First-principles data

crystal; system; functional; remark; result
polar Pca2₁ orthorhombic Hf0.5Zr0.5O2; (101) film with εxx = εyy = -1% in the film plane, one Hf16Zr16O64 SQS supercell, homogeneous reversal via space group Pbcm, O atoms traversing the cation planes; HSE06 on r²SCAN+rVV10 geometries; -; calculated band gap (at the transition state) 5.70 eV
wurtzite AlN with 4.17% Ga and 4.17% Lu on the cation sublattice; unstressed, one Al44Ga2Lu2N48 SQS, +P to −P along the lowest unconstrained path located, 48 f.u. switched; HSE06 on r²SCAN+rVV10 geometries; -; calculated band gap (at the transition state) 4.82 eV
gallium-doped ZrO2, antipolar orthorhombic phase (Pbca), 6.25% of cation sites doped, 1.56% of oxygen sites vacant as compensation; film constrained in plane to the (111) net of the polar phase, biaxially strained by -2%, own lowest-energy orientation, alloy modeled by one Zr30Ga2O63 SQS; r²SCAN+rVV10; not checked against measurements; calculated band gap (counting any defect levels) 3.82 eV
zinc blende AlN co-doped with 12.5% Sr and 12.5% Hf on the cation sites; fully relaxed, single Al36Sr6Hf6N48 SQS; PBEsol; the same calculation in HSE06 missed its lab check; calculated band gap (counting any defect levels) 1.58 eV
perovskite BaZrO3 with 2 Er substituting for Zr and 1 O vacancy per 8 formula units; zero-stress geometry, most favorable configuration found, SG Pmm2; HSE06 on r²SCAN+rVV10 geometries; "not checked against measurements; 4f levels left out"; calculated band gap 4.02 eV
ZrS2 under ZrSSe (S-Zr-Se from the bottom), AbC AcB-stacked bilayer; stacking listed bottom to top, anions in uppercase, layers strained to a common in-plane lattice constant; HSE06 on r²SCAN+rVV10 geometries; not checked against measurements; calculated band gap 1.32 eV
wurtzite GaN with 8.33% Mg and 8.33% Zr on the cation sublattice; (0001) thin film, in-plane biaxial strain +2%, one Ga40Mg4Zr4N48 quasirandom supercell, homogeneous ferroelectric switching along the path through the planar h-BN-like configuration; HSE06 on r²SCAN+rVV10 geometries; -; calculated band gap (at the transition state) 2.68 eV
rock-salt MgO with 2 Zn for Mg in 16 formula units; one quasi-random cell, stress-free, space group Fmmm; DD-PBE0 on r²SCAN+rVV10 geometries; not checked against measurements; calculated band gap 7.14 eV
perovskite BaZrO3 with 2 Y for Ba and 1 Ba vacancy in 8 formula units; lowest arrangement found, stress-free, space group Pmm2; PBEsol; not checked against measurements; calculated band gap 3.51 eV
polar o-HfO2 with 6.25% of the cations replaced by Gd and 1.56% of the O sites left vacant as compensation; (001) film with εxx = εyy = +1% in the film plane, one Hf30Gd2O63 SQS supercell, homogeneous reversal via space group Pbcm, O atoms traversing the cation planes; HSE06 on r²SCAN+rVV10 geometries; 4f levels left out; calculated band gap (at the transition state) 4.83 eV
single HfSe2 sheet on a polar monolayer Ga2Se3 substrate of the α-In2Se3 structure type; 1×1 polar layer strained to the 1×1 HfSe2 lattice, with its polarization and tetrahedrally coordinated side toward the overlayer; optB86b-vdW; "not checked against measurements; rough, as the gap is nearly or fully closed; a negative gap means that bands overlap"; calculated band gap 0.00 eV
antipolar orthorhombic (Pbca) ZrO2 with Ti on 12.5% of the cation sites; clamped to the polar phase's (001) plane at 0% biaxial strain, in its own lowest orientation, one quasi-random Zr28Ti4O64 cell; LDA; not checked against measurements; calculated band gap (counting any defect levels) 2.98 eV
HfSSe-GaSe heterobilayer in AbbA BcA stacking with HfSSe uppermost, its S atoms at the interface, Hf in the middle and Se outermost; stacking listed bottom to top, anions in uppercase, layers strained to a common in-plane lattice constant; rev-vdW-DF2; not checked against measurements; calculated band gap 0.82 eV
ZrO2 with the monoclinic P21/c structure and dual cation substitution by Sr (6.25%) and Mo (6.25%); fully relaxed, single Zr28Sr2Mo2O64 SQS; HSE06 on r²SCAN+rVV10 geometries; not checked against measurements; calculated band gap (counting any defect levels) 3.14 eV
perovskite SrTiO3:Ba,Zr (1 Ba_Sr + 1 Zr_Ti per 8 f.u.); one quasi-random cell, stress-free, space group R3; DD-PBE0 on r²SCAN+rVV10 geometries; not checked against measurements; calculated band gap 3.81 eV
5-layer stack of InSe in AbbA CaaC BccB CaaC AbbA stacking; sites labeled bottom to top, uppercase for anions and lowercase for cations; HSE06 on r²SCAN+rVV10 geometries; not checked against measurements; calculated band gap 1.43 eV